Computed values

Task: estimate the WC result for the point defect Cl_{O} (4-fold site) in M'-TaYO4 (1 out of 16) (remark: doubtful: it includes the strain energy of another functional's geometry).
Answer: substitution energy E_sub 5.7 eV

Q: What does PBEsol give for NiSi3P4 (Fmm2) (at a (110) biaxial strain of +0.75%)?
A: The unit-cell edge length a is 7.266 Å, the unit-cell edge length b is 7.356 Å and the unit-cell edge length c is 10.43 Å.

Q: What does r2SCAN give for an Al2InN3(11-20) slab (P3m1) (d_slab = 8.1 Å)?
A: The valence band maximum below the vacuum level is 5.3 eV.

Task: estimate the LDA result for a ZnMg2O3(0 0 1) slab (Immm) (d_slab = 4.5 Å).
Answer: valence band maximum below the vacuum level 4.0 eV

Q: What does r2SCAN+rVV10 give for Hg2SeTe (Pmc21) (remark: doubtful: it includes the strain energy of another functional's geometry)?
A: The formation energy is -0.2 eV per atom.

Task: estimate the r2SCAN result for BiClF2 (P4/mmm).
Answer: volume 28 Å^3/atom

Q: What does PBEsol give for a Ni3Pd(0 1 0) slab (P21/m) (d_slab = 3.6 Å)?
A: The surface energy per unit area is 2.3 J/m^2.

Q: What does HSE06 give for In2CoTi5N2 (I4/mmm) (remark: not the ground state)?
A: The largest local magnetic moment (spin contribution) is 1.559 μ_B.